First-principles data

| formula | symmetry | system | theory | remark | result |
|---|---|---|---|---|---|
| Ga6AlSb7 | P1 | neutral Ga vacancy (site 4 of 6), 28-atom cell, from the pure elements | OFR2 | doubtful: it includes the strain energy of another functional's geometry | formation energy E_f 2.46 eV |
| La₈RuIrPt₂ intermetallic | No. 10 | neutral antisite Ru on the Pt sublattice (RuPt), 24-atom simulation cell, with respect to the elemental phases | optB88-vdW | doubtful: it includes the strain energy of another functional's geometry | formation energy E_f 1.35 eV |
| Au₂GeO₃ | No. 9 | - | DFT-HSE06 | - | energy at which optical absorption first reaches 10 per micrometre 3.682 eV; optical reflectivity at a wavelength of 589 nm 16.85 %; refractive index at 589 nm 2.392; extinction coefficient k at 589 nm 0.047; refractive index at 193 nm 1.943; extinction coefficient k at 193 nm 1.141 |
| La2Pd2Sn | P4/mbm | (101) surface, 12.2 Å film | r²SCAN+SOC | - | DOS near EF (about ±0.2 eV) 0.586 states/eV per atom |
| Pd₄S₃Se | No. 2 | - | DFT-r2SCAN | - | average distance d_avg from S to the 4 nearest atoms 2.351 Å |
| aluminium(II) oxide | No. 71 | - | AK13 | - | calculated energy band gap 2.91 eV |
| MgAgCu₂ intermetallic | No. 139 | (100) facet, 7.7-Å-thick slab | DFT (LDA) | doubtful | DOS near EF (about ±0.2 eV) 0.317 states/eV per atom |
| Cd3S2Te | P3m1 | neutral S vacancy (site 1 of 2), 24-atom cell | mBEEF | - | calculated largest energy gap near the Fermi level 0.576 eV; calculated HOMO-LUMO gap 0.576 eV |
| As₃FePSi₄ | No. 1 | - | DFT-r2SCAN | - | E_mix (ref. FeSi₄P₄ and FeSi₄As₄, both P1) 14.18 meV/atom |
| TaNb₂As (tantalum niobium arsenide) | No. 82 | (100) facet, 10.3-Å-thick slab | BEEF-vdW | - | vacuum work function 4.06 eV |
| cubic Laves phase Cr₂Ti | - | substitutional Cu on the Cr site (CuCr), site fraction 1/16 | BLYP | - | DOS near EF (about ±0.4 eV) 0.916 states/eV per atom |
| NiCu₁₅ intermetallic | No. 187 | neutral H interstitial (Hᵢ), 48-atom supercell | DFT-r2SCAN | - | DOS near EF (about ±0.4 eV) 0.330 states/eV per atom |
| VCr5 | Cmmm | - | r²SCAN+rVV10 | - | DOS near EF (about ±0.2 eV) 0.531 states/eV per atom |
| Ta8Co | I4/mmm | (110) surface, 20.3 Å film | EAM (force field) | - | surface energy σ 2.04 J m-2 |
| Y₃AlN (yttrium aluminum nitride) | No. 63 | (110) facet, 13.6-Å-thick slab | DFT-HSE06 | doubtful: it includes the strain energy of another functional's geometry | surface energy σ 1.13 J m-2 |
| Y₃Ag₃Ga₈ intermetallic | No. 12 | substitutional Ti on the Y site (TiY) (17-fold site), site fraction 1/6 | SevenNet-0 (machine-learned potential) | - | substitutional energy 1.49 eV |
| Ge₃Si₂ | No. 141 | neutral Ge vacancy (VGe) (next to 2 Ge and 2 Si), in the silicon-rich limit, using a cell of 30 atoms | DFT-r2SCAN | doubtful: a label or description may not fit the structure that was computed | formation energy E_f 3.10 eV |
| LaPdBi₂ intermetallic | No. 12 | - | WC | - | DOS near EF (about ±0.4 eV) 0.556 states/eV per atom |
| MgBeSe₂ (magnesium beryllium selenide) | No. 8 | - | PET-MAD-S 1.6+D3(BJ) (machine-learned potential) | - | GH 29.75 GPa; E_Hill 76.73 GPa; νH 0.290; polycrystalline longitudinal sound velocity 5.156 km s⁻¹; polycrystalline transverse sound velocity 2.806 km s⁻¹; Debye temperature from elastic constants 337.7 K |
| Sn5Ge4Si | Cm | neutral Si-on-Sn antisite (site 4 of 5), 30-atom cell | DFT (LDA) | - | DOS near EF (about ±0.4 eV) 0.086 states/eV per atom |
| HIOSr(010) slab | No. 62 | 10.5-Å-thick slab | HISS | - | calculated minimum direct energy gap 4.713 eV |
| cubic chromium(III) nitride | - | substitutional Al on the Cr site (AlCr), 12.5% Al substitution | DFT-PBEsol | not the ground state; doubtful | DOS near EF (about ±0.4 eV) 0.719 states/eV per atom; spin polarisation near the Fermi level 66.88 %; total spin moment ms of the cell 12.32 μB; largest on-site spin moment 2.101 μB |
| Ti₂InN (titanium indium nitride) | No. 194 | substitutional Nb on the In site (NbIn), site fraction 1/8 | optB86b-vdW | - | DOS near EF (about ±0.4 eV) 0.599 states/eV per atom |
| HfPd₂In intermetallic | - | film with its surfaces parallel to the (110) planes, ~10 Å thick, outermost In replaced by Sn | DFT-PBEsol | - | DOS near EF (about ±0.2 eV) 0.499 states/eV per atom |